DFT results

Within PBEsol on rescaled r²SCAN geometries, a single Cl atom inserted into amorphous TiN (in one cell, at the highest saddle of the easiest endless path, with nearby atoms Ti 2.23, Ti 2.39, Ti 2.46, Ti 2.54, N 2.55, Ti 2.66, Ti 2.76 Å away, without zero-point energy) (remark: not checked against measurements; the glass itself settled at a site, which makes this unsure; a site's energy may be too low, if the glass itself settled; a most stable site has a host atom moved to another place, and a lower one may have been missed; one hop may have a higher saddle; the chain of hops may not join up in DFT; for H in metallic glasses such barriers are mostly above the measured ones; a learned potential made the glass) is found to have an activation energy for diffusion of 4.67 eV.
Within PBEsol on rescaled r²SCAN geometries, a single N atom inserted into amorphous Ti$_{37}$Al$_{27}$C$_{36}$ (in one cell, at the highest saddle of the easiest endless path, with nearby atoms Al 1.81, Al 1.85, Al 1.93, Ti 2.41 Å away, without zero-point energy) (remark: not checked against measurements; a most stable site has a host atom moved to another place, and a lower one may have been missed; for H in metallic glasses such barriers are mostly above the measured ones; a learned potential made the glass) is found to have an activation energy for diffusion of 1.68 eV.
an extra Cl atom in amorphous Ta50C25N25 (in one cell, at the highest saddle of the easiest endless path, with nearby atoms Ta 2.34, Ta 2.35, Ta 2.35, N 2.57, Ta 2.57 Å away, without zero-point energy) was studied in r2SCAN (remark: not checked against measurements; the glass itself settled at a site, which makes this unsure; a most stable site has a host atom moved to another place, and a lower one may have been missed; for H in metallic glasses such barriers are mostly above the measured ones; a learned potential made the glass), where its activation energy for diffusion equals 3.79 eV.
a single F atom inserted into amorphous Ru$_{72}$B$_{28}$ (in one cell, at the highest saddle of the easiest endless path, with nearby atoms Ru 2.05, B 2.18, Ru 2.23, Ru 2.26, Ru 2.27, Ru 2.48 Å away, without zero-point energy) was studied in RPBE on rescaled r²SCAN geometries (remark: not checked against measurements; a site's energy may be too low, if the glass itself settled; a most stable site has a host atom moved to another place, and a lower one may have been missed; for H in metallic glasses such barriers are mostly above the measured ones; a learned potential made the glass), where its activation energy for diffusion equals 2.22 eV.
an extra C atom in amorphous Ta50N32O18 (in one cell, at the highest saddle of the easiest endless path, with nearby atoms N 1.46, Ta 2.15, Ta 2.17, Ta 2.26, Ta 2.27, Ta 2.60 Å away, without zero-point energy) was studied in PBEsol on rescaled r²SCAN geometries (remark: not checked against measurements; a most stable site has a host atom moved to another place, and a lower one may have been missed; for H in metallic glasses such barriers are mostly above the measured ones; a learned potential made the glass), where its activation energy for diffusion equals 4.01 eV.
a single O atom inserted into amorphous WN (mean over cells, without zero-point energy) was studied in RPBE on rescaled r²SCAN geometries (remark: not checked against measurements; one hop may have a higher saddle; an unconverged hop may be higher; leaves out a cell with no converged saddle; for H in metallic glasses such barriers are mostly above the measured ones; a learned potential made the glass), where its activation energy for diffusion equals 2.35 eV.
an extra S atom in amorphous Ti35Si22N43 (in one cell, at the highest saddle of the easiest endless path, with nearby atoms Ti 2.29, Ti 2.30, Si 2.39, Ti 2.46, Si 2.59 Å away, without zero-point energy) was studied in r2SCAN (remark: not checked against measurements; a site's energy may be too low, if the glass itself settled; for H in metallic glasses such barriers are mostly above the measured ones; a learned potential made the glass), where its activation energy for diffusion equals 3.90 eV.
a single S atom inserted into amorphous Ti$_{42}$Si$_8$N$_{50}$ (in one cell, at the highest saddle of the easiest endless path, with nearby atoms Ti 2.36, Ti 2.54, N 2.55, Ti 2.56, N 2.64, Ti 2.67, Ti 2.74, Ti 2.98 Å away, without zero-point energy) was studied in RPBE on rescaled r²SCAN geometries (remark: not checked against measurements; the glass itself settled at a site, which makes this unsure; a most stable site has a host atom moved to another place, and a lower one may have been missed; for H in metallic glasses such barriers are mostly above the measured ones; a learned potential made the glass), where its activation energy for diffusion equals 4.64 eV.
Within r2SCAN, an extra O atom in amorphous Mo2C (mean over cells, without zero-point energy) (remark: not checked against measurements; a most stable site has a host atom moved to another place, and a lower one may have been missed; for H in metallic glasses such barriers are mostly above the measured ones; a learned potential made the glass) is found to have an activation energy for diffusion of 2.43 eV.
an extra C atom in amorphous Ti47N33O20 (in one cell, at the highest saddle of the easiest endless path, with nearby atoms N 1.89, Ti 2.02, N 2.04, Ti 2.08, Ti 2.16, Ti 2.22, Ti 2.58 Å away, without zero-point energy) was studied in RPBE on rescaled r²SCAN geometries (remark: not checked against measurements; a site's energy may be too low, if the glass itself settled; a most stable site has a host atom moved to another place, and a lower one may have been missed; an unconverged hop may be higher; for H in metallic glasses such barriers are mostly above the measured ones; a learned potential made the glass), where its activation energy for diffusion equals 4.47 eV.
Within r2SCAN, a single F atom inserted into amorphous W$_{36}$Si$_{14}$N$_{50}$ (in one cell, at the highest saddle of the easiest endless path, with nearby atoms Si 1.76, W 2.05, N 2.25 Å away, without zero-point energy) (remark: not checked against measurements; the glass itself settled at a site, which makes this unsure; a most stable site has a host atom moved to another place, and a lower one may have been missed; for H in metallic glasses such barriers are mostly above the measured ones; a learned potential made the glass) is found to have an activation energy for diffusion of 4.31 eV.
Within r2SCAN, a single S atom inserted into amorphous Ti$_{37}$Al$_{27}$C$_{36}$ (in one cell, at the highest saddle of the easiest endless path, with nearby atoms Al 2.23, Al 2.33, Al 2.36, Ti 2.39, Ti 2.66 Å away, without zero-point energy) (remark: not checked against measurements; the glass itself settled at a site, which makes this unsure; a most stable site has a host atom moved to another place, and a lower one may have been missed; for H in metallic glasses such barriers are mostly above the measured ones; a learned potential made the glass) is found to have an activation energy for diffusion of 2.22 eV.
a single F atom inserted into amorphous Ta$_{50}$N$_{32}$O$_{18}$ (mean over cells, without zero-point energy) was studied in PBEsol on rescaled r²SCAN geometries (remark: not checked against measurements; a site's energy may be too low, if the glass itself settled; a cell of the glass isn't fully settled; the settled glass's own saddles weren't calculated, which makes the barrier unsure; a most stable site has a host atom moved to another place, and a lower one may have been missed; for H in metallic glasses such barriers are mostly above the measured ones; a learned potential made the glass), where its activation energy for diffusion equals 3.11 eV.
a single Cl atom inserted into amorphous Ta$_{50}$N$_{32}$O$_{18}$ (in one cell, at the highest saddle of the easiest endless path, with nearby atoms Ta 2.32, Ta 2.43, N 2.53, N 2.54, Ta 2.68, Ta 2.78 Å away, without zero-point energy) was studied in RPBE on rescaled r²SCAN geometries (remark: not checked against measurements; a most stable site has a host atom moved to another place, and a lower one may have been missed; for H in metallic glasses such barriers are mostly above the measured ones; a learned potential made the glass), where its activation energy for diffusion equals 4.04 eV.
Within r2SCAN, a single He atom inserted into amorphous Ti$_{37}$Al$_{27}$C$_{36}$ (in one cell, at the highest saddle of the easiest endless path, with nearby atoms Al 2.14, Al 2.15, Al 2.20, C 2.24, C 2.35, Ti 2.51, Ti 2.53, Ti 2.95, Ti 3.17, Ti 3.20 Å away, without zero-point energy) (remark: not checked against measurements; a site's energy may be too low, if the glass itself settled; a cell of the glass isn't fully settled; the settled glass's own saddles weren't calculated, which makes the barrier unsure; a most stable site has a host atom moved to another place, and a lower one may have been missed; for H in metallic glasses such barriers are mostly above the measured ones; a learned potential made the glass) is found to have an activation energy for diffusion of 1.31 eV.
Within RPBE on rescaled r²SCAN geometries, an extra Ar atom in amorphous Ti35Si22N43 (mean over cells, without zero-point energy) (remark: not checked against measurements; a most stable site has a host atom moved to another place, and a lower one may have been missed; leaves out a cell with no converged saddle; for H in metallic glasses such barriers are mostly above the measured ones; a learned potential made the glass) is found to have an activation energy for diffusion of 4.16 eV.